Computed values

Q: What does rSCAN give for C substituting for N (site 2 of 2) in ScAl5N6 in C2/m (1 in 18) (remark: doubtful: the moment doesn't fit the electron count, so bands are partly filled on this k-mesh)?
A: The net magnetic moment of the simulation cell (spin only) is 0.870 Bohr magnetons and the max. atomic spin moment m$_{s}$ is 0.231 Bohr magnetons.